cubic Ag(100)/orthorhombic BaCeO₃(010) interface
functional: r2SCAN+rVV10
shortest interatomic distance across the interface: 2.40 Å
interface dipole Δ: 1.84 eV

cubic Pt(110)/tetragonal CuGaSe₂(110) interface
functional: r2SCAN+rVV10
shortest interatomic distance across the interface: 2.39 Å
interface dipole Δ: 0.593 eV

tetragonal FePd(101)/tetragonal Ag₄SiO₄(110) interface
functional: r2SCAN+rVV10
shortest interatomic distance across the interface: 2.05 Å
interface dipole Δ: 0.751 eV

cubic LiGa(100)/tetragonal HfGeO₄(001) interface
functional: r2SCAN+rVV10
shortest interatomic distance across the interface: 1.78 Å
interface dipole Δ: -0.619 eV

tetragonal BaNb₄O₆(001)/tetragonal LaOF(001) interface
functional: r2SCAN+rVV10
shortest interatomic distance across the interface: 2.10 Å
interface dipole Δ: -1.46 eV

hexagonal Ta₄AlC₃(0001)/cubic GaP(100) interface, fit 2
functional: r2SCAN+rVV10
shortest interatomic distance across the interface: 2.49 Å
interface dipole Δ: -0.544 eV

hexagonal Mg(0001)/cubic ScPdSb(110) interface
functional: r2SCAN+rVV10
shortest interatomic distance across the interface: 2.68 Å
interface dipole Δ: 0.0166 eV

P-3m1 Ba5Nb4O15(0001) on I-42d SiO2(101)
functional: r2SCAN+rVV10
shortest interatomic distance across the interface: 2.73 Å
interface dipole Δ: -1.04 eV

hexagonal YSi₂(112̄0)/tetragonal Sr₄As₂O(001) interface
functional: r2SCAN+rVV10
shortest interatomic distance across the interface: 2.55 Å
interface dipole Δ: 0.902 eV

orthorhombic TiSi(110)/trigonal GaAsO₄(011̄2) interface
functional: r2SCAN+rVV10
shortest interatomic distance across the interface: 1.75 Å

hexagonal Mg(101̄0)/hexagonal ZrTe(101̄1) interface
functional: r2SCAN+rVV10
shortest interatomic distance across the interface: 2.81 Å
contact potential V_c: 0.434 eV

orthorhombic Y₄C₅(010)/cubic MgSe₂(110) interface
functional: r2SCAN+rVV10
shortest interatomic distance across the interface: 2.81 Å
interface dipole Δ: -1.00 eV

orthorhombic Ir₂Si(100)/tetragonal Ba₂PbO₄(112) interface
functional: r2SCAN+rVV10
shortest interatomic distance across the interface: 1.62 Å
interface dipole Δ: 1.30 eV

cubic Ta(110)/orthorhombic Cs₂S(001) interface
functional: r2SCAN+rVV10
shortest interatomic distance across the interface: 2.49 Å
interface dipole Δ: 3.96 eV

cubic NdTe(100)/rhombohedral NaTmS₂(101̄4) interface
functional: r2SCAN+rVV10
shortest interatomic distance across the interface: 3.01 Å
interface dipole Δ: 0.330 eV

P4/mmm FePt(101) on P63/mmc WS2(0001)
functional: r2SCAN+rVV10
shortest interatomic distance across the interface: 2.42 Å
interface dipole Δ: 0.384 eV